Calculated properties

At the DFT-HSE06 level, SbTeI (P3m1) shows a calculated E$_{g}$ (direct) of 1.24 eV.
According to DFT-r2SCAN, PbZrB$_{2}$O$_{6}$ (R$\bar{3}$) has a volume per atom of 12 Å³ per atom.
According to DFT-r2SCAN, AuBa$_{2}$NaO$_{4}$ (P4/mmm) has a volume per atom of 17 Å³ per atom.
According to DFT-r2SCAN, olivine-type LuNaSiO$_{4}$ has a mean linear thermal expansion coefficient at 300 K within the full quasi-harmonic approximation (r2SCAN) of 8.2 10⁻⁶/K, a degree of cancellation of the positive thermal expansivity contribution by negative-γ phonon modes at T = 300 K (r2SCAN meta-GGA) of 1 % and an absolute difference between the r2SCAN mean linear thermal expansion coefficient at 300 K and 17 × 10⁻⁶/K of 9.0 10⁻⁶/K.
According to DFT-HSE06, GaHgF$_{4}$ (P$\bar{1}$) has a calculated E$_{g}$ (direct) of 3.92 eV and a calculated E$_{g}$ (with SOC) of 3.55 eV.
According to DFT-r2SCAN, Sn$_{2}$PbO$_{6}$ (Cm) has a formation enthalpy of -1.5 eV per atom.
At the DFT-HSE06 level, rhombohedral CaSnN2 (calcium tin nitride) (R-3m) shows a formation enthalpy of -0.4 eV per atom.
At the DFT-r2SCAN level, Al$_{2}$Ga$_{2}$La (I4/mmm) shows a phonon-limited resistivity at 300 K along the most conductive direction (r2SCAN) of 15.92 μΩ·cm, a ρ$_{max}$/ρ$_{min}$ over crystal directions in r2SCAN of 1.55, an electron-phonon resistivity at 77 K in the Ziman approximation of 3.44 μΩ·cm, a phonon-limited temperature coefficient of resistivity α (r2SCAN, 300 K) of 0.362 % per K, a r2SCAN Drude scattering time τ at 300 K of 8.4 fs and an unscreened plasma frequency ω$_{p}$ from the r²SCAN functional of 5.28 eV.
At the DFT-r2SCAN level, Lu3YB4 (R-3m) (remark: the magnetic order is undecided) shows a largest atom-resolved magnetic moment of 0.14 μB, a magnetic polarization J of 0.02 T, an abs((N_↑ − N_↓)/(N_↑ + N_↓)) at E$_{F}$ of 5 % and an energetic preference for ferromagnetism over the lowest-lying alternative ordering of -3 meV per magnetic atom.
According to optB86b-vdW, Bi4Se2S (R-3m) has a total magnetic moment per atom of 0.0 Bohr magnetons per atom.
According to HSE06, on the structure from r2SCAN, NaAuC$_{2}$N$_{2}$ (R$\bar{3}$m) has an optical dielectric constant ε$_{∞}$ calculated with HSE06 of 3.22.
At the derived from HSE06 and from r2SCAN's bands fitted to HSE06's (with spin-orbit coupling) level, wurtzite ZnS (temperature: 300, bands: hse06, carriers: holes, doping: 19) shows a calculated E$_{g}$ (with SOC) of 3.42 eV. Experiment gives ZnS (P63mc) a band gap of 3.91 eV (2H, 2 K, gap at Gamma).